compound  space group  system  method  remark  result
cyclo[C(CH3)CH2CH2CH2CH2] adsorbed on Al-terminated D023-ZrAl3(110)  -  -  optB88-vdW//rev-vdW-DF2  the same calculation in rev-vdW-DF2 missed its lab check  formation energy ΔE_f with respect to gaseous CH4 and H2 3.95 eV
Au(001)/P4mm-PbZr0.5Ti0.5O3(001)/Au(001) junction in short circuit  -  16 cation planes thick, ending in (Zr,Ti)O2 below and PbO above, ordered alloy, fcc Au strained to fit the film, abrupt single-domain model, polarized toward the top interface  PBEsol on r²SCAN+rVV10 geometries  the same calculation in HSE06 missed its lab check; sensitive to the k-mesh  n-type Schottky barrier with polarisation pointing away from the interface 1.72 eV; Schottky barrier for electrons Φ_Bn (P toward the contact) 0.74 eV; φ_Bp at the interface where P points from the electrode into the film 0.69 eV; Φ_p (P pointing toward the interface) 1.67 eV
aluminum arsenide  No. 216  primary knock-on aluminum atom, primary knock-on atom with 4 bonds to As, initial velocity along [1 1 0.17], 28° from head-on with a bonded neighbor, aimed 0.5 Å wide of the Al atom 4.0 Å ahead, 144-atom system at 0 K  r²SCAN molecular dynamics  not checked against measurements  TDE for any surviving defect 16.4 eV; threshold displacement energy for Frenkel pair formation (not necessarily involving the struck atom) 16.4 eV
amorphous In-Ga-Zn oxide (In:Ga:Zn = 2:3:1)  -  Zn atom (bonded to 5 O; 3.81 Å from the defect) at interstitial H (charge -1; as H on metal; nearest metals Zn at 1.6 Å, Zn at 1.8 Å, In at 2.6 Å, Ga at 3.1 Å and Ga at 3.4 Å)  LAK on r²SCAN geometries  such values missed their lab check; a learned potential made the glass; usually not the lowest form at this charge; includes a lasting rearrangement of the glass  electric quadrupole interaction constant C_Q(⁶⁷Zn) -16.1 MHz
Si0.5Ge0.5(100), with OH on each dimer's Si and H on its Ge, on alternate sides of the row  -  surface Si atom (bonded to O and 2 Si, and to F of the adsorbate; 1.6 Å below the adsorbate-free surface's top heavy atom) beside reacted MoF6 (split into F5Mo (on Ge) and F (on Si)), coverage 0.82 per nm²  r²SCAN+rVV10  one random arrangement of the alloy; other products may be lower  d(Si–O) 1.63 Å; shortest Si–Si bond length 2.34 Å; maximum Si–Si bond length 2.35 Å; silicon–fluorine bond distance to the adsorbate 1.66 Å
amorphous ternary oxide containing indium and gallium in a mole ratio of 1 to 1  -  O atom (bonded to 4 In; to 3 In without the defect; 3.82 Å from the defect) at interstitial H (charge +1; as a hydroxyl; nearest metals Ga at 2.3 Å, Ga at 2.5 Å, In at 2.7 Å, In at 2.8 Å and Ga at 3.3 Å)  DFT-r2SCAN  such values missed their lab check; a learned potential made the glass; includes a lasting rearrangement of the glass; the sign means little, as η is near 1  ¹⁷O quadrupole coupling constant (C_Q) 2.50 MHz; quadrupolar asymmetry parameter η_Q 0.90
CHCCCO* dissociation into CHCC* and CO* on Ir(100)  -  -  RPBE//rev-vdW-DF2  not checked against measurements  surface reaction energy ΔE, each adsorbate in its own cell -0.73 eV
amorphous ternary oxide containing indium and gallium in a mole ratio of 1 to 5  -  O atom (bonded to 3 Ga; 3.60 Å from the defect) at interstitial H (charge +1; as a hydroxyl; nearest metals Ga at 2.4 Å, Ga at 2.5 Å, Ga at 2.7 Å, Ga at 2.7 Å and In at 3.5 Å)  LAK on r²SCAN geometries  such values missed their lab check; a learned potential made the glass; includes a lasting rearrangement of the glass  ¹⁷O quadrupole coupling constant (C_Q) 6.65 MHz
second transition state in the aqueous cleavage of the Hf-O bond of Hf(OH)3-OZr(OH)3 (a cluster model of doped or mixed HfO2) by H3PO4  -  3 further explicit waters, etchant at 1 mol/L, a path on which the metal first binds the new group; at this point: H transfer  ωB97M-V/SMD//B3LYP-D4  a structure keeps a stray imaginary mode  Hf–O(leaving group) Wiberg bond index 0.31; IAO charge on the leaving O -0.75 e
a-In–Ga–Zn–O with cation ratio In:Ga:Zn = 5:1:6  -  In atom (bonded to 5 O at 2.07 to 2.23 Å), quenched structure 6, no defects  HSE06 on r²SCAN geometries  such values missed their lab check, which had only other elements; a learned potential made the glass; the sign means little, as η is near 1  ¹¹⁵In quadrupole coupling C_Q (eQV_zz/h) 296 MHz
dried amorphous SiO2, with strained, exposed Si and 1.4 free OH per nm²  -  surface O atom (bonded to 2 Si, and to Hf of the adsorbate; 0.5 Å below the adsorbate-free surface's top heavy atom) beside intact adsorbed HfCp2Cl2, coverage 0.69 per nm²  HSE06 ΔSCF on r²SCAN+rVV10 geometries  its lab check passed, but had no case like this; one small patch, and a learned potential made the glass; the surface is metastable, as it has a lower form  O 1s BE (vs. E_vac of the adsorbate-free surface, one-point calibration to experiment) 537.40 eV; O 1s core-level shift with respect to the substrate line -0.76 eV
CH2OH* → HCHO* + H*, Al/Cu-terminated η2-CuAl(001), axes b < c < a  -  -  RPBE//rev-vdW-DF2  -  activation energy (E_a) relative to the adsorbed reactant state 0.73 eV
shorted capacitor of polar (Pca21) Hf0.5Zr0.5O2 (001) on Ti-ended TiN(111) and under Ta(110)  -  8 cation planes thick, ordered alloy, rock-salt TiN and bcc Ta strained to fit the film, abrupt single-domain model, polarization counted from cubic fluorite, at the bottom electrode  PBEsol with a finer k-mesh on r²SCAN+rVV10 geometries  the same calculation in r2SCAN+rVV10 missed its lab check; includes any change in the interface's bonding  change in the interfacial barrier E_C − E_F on ferroelectric switching (P away from minus toward the electrode) 0.50 eV
A-lanthanum oxide  -  N dopant on an O site, spin magnetic moments of 1 and 0 μB in charge states +6 and +5, respectively, metastable in charge state +5  DFT-r2SCAN  it has rearranged away from the named sites; one charge is never the lowest (negative U); an unsure charge correction; one charge would lose its carrier to a band; from an extrapolated curve; such values missed their lab check  Franck–Condon shift d_FC in charge state +6, from the geometry of charge state +5 2.20 eV
gallium arsenide  -  As-on-Ga antisite defect adjacent to a Be dopant on a Ga site, charge +1, Cs symmetry, local vibrational mode: the highest of 3  DFT-r2SCAN  -  harmonic wavenumber ν̃ 496 cm⁻¹; harmonic wavenumber for a supercell of 64 lattice sites with single-k-point sampling 508 cm⁻¹
SiO2 on the polar faces of 4H-SiC (model 4)  -  added F atom (bonded to 1 Si at 1.68 Å; 2.4 Å into the amorphous SiO2 from the interface at the Si face (0001) of 4H-SiC) at a regular C-C bond with added 2 F (charge -2; 0.2 Å into the amorphous SiO2 from the interface at the Si face (0001) of 4H-SiC) in a stack  PBEsol ΔSCF on HSE06 geometries  atoms' shifts narrowly missed their lab check; one small model of the interface; the passivant doesn't stay bonded at the defect  F 1s BE (vs. 4H-SiC VBM, calibrated to one measured line) 682.06 eV
zinc-blende CdTe  F-43m  Hf on Cd's site  DFT-HSE06  -  shortest Hf–Te separation, defect charge +2 2.75 Å; displacement of Hf from the lattice site in charge state +2 0.06 Å; shortest Hf–Te separation, defect charge +1 2.81 Å; displacement of Hf from the lattice site in charge state +1 0.04 Å
aluminum antimonide  -  Au dopant on an Al site  DD-RSH-CAM  may be too deep  zero-phonon line energy E_ZPL for capture of an electron by the defect with charge -1 0.93 eV; Franck–Condon relaxation energy on electron trapping by the -1 charge state 0.13 eV; mean energy of the phonons coupled to electron capture by a center of charge -1 32 meV; lower bound to the Huang-Rhys S factor for electron capture at a centre in charge state -1 4.1; classical CC-diagram barrier to nonradiative electron trapping by a defect of charge -1 1.19 eV; vertical emission energy for radiative electron capture by the -1 state 0.80 eV
bare monoclinic HfO2(-111)  -  one impact of a neutral 5 eV Cl atom, incident along the normal, on a line that passes 0.80 Å from O 1.2 Å below the top and 1.59 Å from Hf 1.2 Å below the top, slab at 0 K  RPBE on r²SCAN geometries  not checked against measurements; one trajectory, not a mean  net energy change after the Cl impact: relaxed slab with the Cl plus whatever left it at rest, minus pristine slab plus free Cl -0.90 eV
CH3F* dissociating to CH3* + F* on Al/Cu-terminated θ-CuAl2(101)  -  -  rev-vdW-DF2  this method missed its lab check  activation energy (E_a) relative to the adsorbed reactant state 0.41 eV; E_a,app (from the gas-phase reactant) 0.19 eV
silicon  -  Ga at a substitutional site adjacent to a Cr interstitial defect, charge +1, spin 2, about Cs symmetry, nucleus: Si with 4 Si at 2.33 to 2.36 Å, 4.85 Å from the atom with the most spin, mean of 2 alike  DFT-HSE06  -  net unpaired spin inside the atomic Voronoi polyhedron 0.009 electrons; s-orbital spin population in the atom's PAW sphere 0.002 electrons; d-orbital spin population in the atom's PAW sphere 0.001 electrons
an adatom of N on free-standing monolayer WSi2N4  -  -  dielectric-dependent range-separated hybrid r²SCAN  an unsure charge correction; a charge is only barely stable; such values missed their lab check  (2−/−) defect level above the top of the valence band 3.15 eV; (2−/−) defect level below the bottom of the conduction band 0.11 eV; charge-state transition energy E(-1/-2) on the absolute vacuum scale -2.65 eV
reaction Si2Cl6* → 2 SiCl3* on Si-terminated PtSi(011) (axes b < a < c) precovered with 5.7 Cl per nm²  -  surface cell area 1.58 nm²  rev-vdW-DF2  this method missed its lab check on clean surfaces' barriers; the surface itself rearranges; the layer rearranges into a higher form than its reference, and a lower one may exist; a lower path, on which other bonds change too, may exist  activation energy (E_a) relative to the adsorbed reactant state 3.69 eV
the aqueous oxidation of the Si-C bond of Si(OH)F2-CH2SiH3 (a cluster model of SiC or SiCO) by HO2⁻  -  3 further explicit waters, etchant at 1 mol/L, multistep oxidation  DLPNO-CCSD(T)/CBS//B3LYP-D4 plus ωB97M-V/SMD solvation  this method missed its lab check; the change with temperature is unreliable; B3LYP-D4 and ωB97M-V disagree, so the saddle may be misplaced  log10 of the pseudo-first-order Eyring rate constant per bond in s⁻¹ at 80 °C and 1 mol/L etchant -1.1